In3YN4 in Cmmm, orthorhombic was studied in PET-OMat-S (machine-learned potential), where its isotropic shear modulus μ (Hill approximation) equals 85.59 GPa, its Hill Young's modulus EH equals 219.8 GPa, its Poisson's ratio from the Hill-averaged bulk and shear moduli equals 0.284, its longitudinal sound velocity vl (polycrystalline) equals 6.137 km s⁻¹, its polycrystalline shear wave velocity equals 3.371 km s⁻¹ and its θD from elastic constants equals 470.0 K.
Experimentally, SiO2 (amorphous) has an ionisation energy of 9.4 eV. The (0001) surface of α-quartz SiO2 in P3121 (9.1 Å film) was studied in HSE06+D3(BJ), where its E_vac − E_VBM equals 9.60 eV.
Within DFT-LDA, neutral niobium on the aluminum site (next to 8 Al, 3 Nb and 1 Ta) in ordered Ta0.5Nb0.5Al3 in C2/m, monoclinic (supercell size: 24 atoms, reference: pure elements) (remark: doubtful: it includes the strain energy of another functional's geometry) is found to have an E_form of 1.77 eV.
Within DFT-LDA, HgMgS2 in P3m1 is found to have a reciprocal of the direction-averaged inverse hole effective mass of 0.240 m0.
Within DFT (PBE), Al4In4P4Sb3As in R3m, rhombohedral is found to have a mixing enthalpy with respect to R3m InAlPAs and R3m InAlPSb of 5.535 meV atom⁻¹, an isotropic shear modulus μ (Hill approximation) of 30.57 GPa, a Hill Young's modulus EH of 77.44 GPa, a C11 of 102.6 GPa, a C12 of 35.18 GPa and a C13 of 28.41 GPa.
The (11-20) surface of BeCdSSe in R3m (7.7 Å film) was studied in DFT (PBEsol), where its electron affinity equals 3.80 eV.
Neutral lithium on the sodium site in Ta2LiNaO6 in R3, rhombohedral (supercell size: 40 atoms, reference: pure elements) was studied in AM05 (remark: doubtful: it includes the strain energy of another functional's geometry), where its E_form equals -0.17 eV.
Within DFT (PBEsol), neutral mercury on the cadmium site in ordered Cd0.5Hg0.5Se in P-4m2, tetragonal (calculated in a cell of 32 atoms) is found to have an average outward displacement of the defect's nearest neighbors of 0.025 Å and a greatest distance moved by any host atom of 0.025 Å.
Within MACE-MPA-0 (machine-learned potential), CdZnMg6O8 in Cm, monoclinic is found to have an isotropic shear modulus μ (Hill approximation) of 40.68 GPa, a Hill Young's modulus EH of 108.8 GPa, a frequency of the highest optical mode at Γ in the computed cell of 535.7 cm^-1 and a mixing enthalpy with respect to Pm Mg3ZnO4 and Pm Mg3CdO4 of 3.993 meV atom⁻¹.
HfWO4 in P-421m, tetragonal was studied in r2SCAN meta-GGA, where its formation enthalpy equals -2.75 eV/atom.
a (010)-oriented Sn3SiGe2C6 surface in Cm, monoclinic (d_slab = 15.3 Å) was studied in MACE-MPA-0+D3(BJ) (machine-learned potential), where its surface energy equals 1.48 J/m^2.
Within SCAN, a neutral sulfur-site vacancy in HfSSe in P-6m2, hexagonal (calculated in a cell of 24 atoms) is found to have an electronic density of states near the Fermi level (within about 0.4 eV) of 0.126 states/eV per atom.